PBEsol predicts that Cu₃NbSeTe₃ (R3m) has an electron effective mass of 0.96 mₑ.
r2SCAN predicts that B5NAs4 (Imm2) has an electron effective mass of 0.35 mₑ.
TASK gives PbLaO2Br (I4mm) an electron effective mass of 0.53 mₑ.
r2SCAN+rVV10 gives Hg₃MoN₄ (Pmn2₁) an electron effective mass of 1.18 mₑ.
SCAN+rVV10 predicts that Ca₂SiF₈ (C2/m) has an electron effective mass of 0.58 mₑ.
PBEsol predicts that CsScSeTe (R3m) has an electron effective mass of 0.57 mₑ.
MGGAC gives KRbCa₂AsSb (P4mm) an electron effective mass of 0.77 mₑ.
PBEsol gives CaMgSe₂ (P4/mmm) an electron effective mass of 0.28 mₑ.
SG4 predicts that InGaAs₂O₈ (P-1) has an electron effective mass of 0.22 mₑ.
PBEsol predicts that La₂WN₄ (Fddd) has an electron effective mass of 0.41 mₑ.
mBEEF gives Sr₂CdI₆ (P-31m) (remark: doubtful) an electron effective mass of 0.59 mₑ.
PBEsol gives CdHgZn₂Te₄ (P3m1) (remark: doubtful: the gap is so narrow that the bands may be inverted) an electron effective mass of 0.03 mₑ.
BEEF-vdW gives Mg₂HgZnSe₄ (P-4m2) an electron effective mass of 0.12 mₑ.
SG4 predicts that KGeP (R3m) has an electron effective mass of 0.30 mₑ.
HSE06 predicts that ordered Mg₀.₄Zn₀.₆O (Imm2) has an electron effective mass of 0.30 mₑ.
LMBJ gives Mg2ZnSe2Te (I-4m2) an electron effective mass of 0.25 mₑ.
r2SCAN gives BaSrZr₂O₆ (I-42m) an electron effective mass of 0.70 mₑ.
LDA gives InGaAl2Sb3As (Cm) an electron effective mass of 0.12 mₑ.
r2SCAN gives MgInBr₂Cl (P4/mmm) an electron effective mass of 0.33 mₑ.
r2SCAN+rVV10 predicts that CdBe₃STe₃ (R3m) (remark: doubtful) has an electron effective mass of 0.28 mₑ.
AM05 predicts that HgZn₄Se₄Te (Imm2) has an electron effective mass of 0.05 mₑ.
PBEsol gives SrCd₂H₆ (P-31m) an electron effective mass of 0.47 mₑ.
PBEsol predicts that Al₅PAs₂Sb₂ (Imm2) (remark: doubtful) has an electron effective mass of 0.34 mₑ.
LDA predicts that KIBr₂ (P6₃/mmc) has an electron effective mass of 0.57 mₑ.